Simulation summary

Task: estimate the r²SCAN+rVV10 result for Fm-3m KI(110) on Ia-3 Lu2O3(110).
Answer: work of separation 0.533 J/m², shortest nearest-neighbour distance across the interface 2.53 Å and interface dipole potential 0.0827 eV

Task: estimate the r²SCAN+rVV10 result for Sr(0001) on top of Co2Al9(101).
Answer: work of separation 1.70 J/m², shortest nearest-neighbour distance across the interface 2.99 Å and contact potential difference V_CPD -1.29 eV

Task: estimate the r²SCAN+rVV10 with HSE06 band edges result for Mg2GeO4(111) on a Cu2O(111) substrate.
Answer: valence band offset Ev(film) − Ev(substrate) -3.04 eV and conduction band offset Ec(film) − Ec(substrate) 0.255 eV

Q: What does r²SCAN+rVV10 give for PbZrO3(100) on top of AgI(110)?
A: The work of separation is 0.396 J/m², the shortest nearest-neighbour distance across the interface is 2.31 Å and the interface dipole potential is -0.974 eV.

Q: What does r²SCAN+rVV10 with HSE06 band edges give for 1L-WSe2/1L-MoxW1−xS2 (x = 0.25) (remark: this method failed a lab check: barrier for holes)?
A: The valence band offset Ev(bottom layer) − Ev(top layer) is -0.721 eV.

Task: estimate the r²SCAN+rVV10 result for Sb(0001) on top of CaAl4O7(110), coincidence cell 2.
Answer: shortest nearest-neighbour distance across the interface 2.15 Å and interface dipole potential 0.800 eV

Task: estimate the r²SCAN+rVV10 with HSE06 band edges result for Pm-3m Mg3NF3(100) on C2/m Ga2O3(100).
Answer: valence band offset Ev(film) − Ev(substrate) 1.53 eV and conduction band offset Ec(film) − Ec(substrate) 2.85 eV

Task: estimate the r²SCAN+rVV10 with HSE06 band edges result for Ar(100) on a BaSnO3(100) substrate.
Answer: valence band offset Ev(film) − Ev(substrate) -4.15 eV and conduction band offset Ec(film) − Ec(substrate) 3.68 eV

Q: What does r²SCAN+rVV10 with HSE06 band edges give for CoF2(101) on a Mg3Sb2(10-11) substrate?
A: The valence band offset Ev(film) − Ev(substrate) is -3.12 eV and the conduction band offset Ec(film) − Ec(substrate) is 1.33 eV.

Task: estimate the r²SCAN+rVV10 result for Tl(0001) on top of monoclinic ZrO2(110), coincidence cell 2.
Answer: shortest nearest-neighbour distance across the interface 2.52 Å and interface dipole potential 0.288 eV

Q: What does r2SCAN meta-GGA give for Sr2LaAu6 [P6/mmm]?
A: The mean atomic volume is 25.0 Å³ per atom.

Q: What does r2SCAN meta-GGA give for Co2CuGe2 [Pmma]?
A: The crystallographic density Dx is 8.62 g cm⁻³, the ΔE vs. competing phases is 25 meV atom⁻¹, the cohesive energy (E_coh) is 4.28 eV/atom and the N(EF) is 0.41 per eV per atom.

Q: What does r²SCAN+rVV10 give for Ru(0001) on a fluorite-type CaF2(110) substrate (remark: this method failed a lab check: a work of adhesion's change between two substrates)?
A: The work of separation is 0.580 J/m², the min(W_sep, 2γ_metal) is 0.581 J/m² and the contact angle is 145 deg.

Task: estimate the r²SCAN+rVV10 result for TaB2(0001) on top of BaSi2O5(100) (remark: this method failed a lab check: work of separation).
Answer: work of separation 0.345 J/m²

Q: What does r2SCAN meta-GGA give for InAs(001) contacted by Ir?
A: The interfacial energy γ is 0.914 J/m².

Task: estimate the r²SCAN+rVV10 result for Nb2GaC(0001) on top of Zr5Ge3(0001).
Answer: work of separation 4.15 J/m², shortest nearest-neighbour distance across the interface 2.71 Å and contact potential difference V_CPD 0.813 eV

Q: What does r²SCAN+rVV10 give for monolayer PtTe2 on Al(111)?
A: The unrelaxed interfacial cleavage energy is 0.758 J/m², the sheet-to-surface distance is 2.69 Å, the contact work function is 4.09 eV and the ΔE_vac on adding the sheet is 0.410 eV.

Q: What does r²SCAN+rVV10 with HSE06 band edges give for Fm-3m Cu(100) on P4mm PbTiO3(100) (remark: this method failed a lab check: a barrier's change between two metals on one substrate)?
A: The Schottky barrier to the conduction band is 0.419 eV and the Schottky barrier to the valence band is 2.44 eV.

Task: estimate the r²SCAN+rVV10 result for Cu(110) on top of YNbO4(010).
Answer: shortest nearest-neighbour distance across the interface 1.96 Å and interface dipole potential 0.824 eV

Q: What does r²SCAN with HSE06 band edges give for GaSb(001) contacted by NbSi2 (remark: this method failed a lab check: a barrier's change between two contacts on one III–V crystal; this method failed a lab check: a barrier's change between two nitrides or other such compounds on Si or Ge)?
A: The Schottky barrier to the conduction band is 0.478 eV and the Schottky barrier to the valence band is 0.0596 eV.

Task: estimate the r²SCAN+rVV10 with HSE06 band edges result for an AlB2-type YSi2(11-20) contact on CaCl2(100), coincidence cell 4 (remark: this method failed a lab check: a barrier's change between two metals on one substrate).
Answer: Schottky barrier to the conduction band 2.42 eV and Schottky barrier to the valence band 4.62 eV

Task: estimate the r²SCAN+rVV10 result for Fm-3m Au(110) on Cmcm Sr2Ta2O7(010) (remark: this method failed a lab check: work of separation).
Answer: work of separation 0.733 J/m²

Task: estimate the r²SCAN+rVV10 result for SrSc4Pt5 [R-3m].
Answer: crystallographic density Dx 10.46 g cm⁻³, ΔE vs. competing phases 22 meV atom⁻¹, cohesive energy (E_coh) 6.13 eV/atom and N(EF) 0.43 per eV per atom

Task: estimate the r²SCAN+rVV10 with HSE06 band edges result for monolayer WS2 on Cr(110) (remark: this method failed a lab check: a barrier's change between two contacts, against spectra).
Answer: Schottky barrier to the conduction band 0.838 eV and Schottky barrier to the valence band 1.23 eV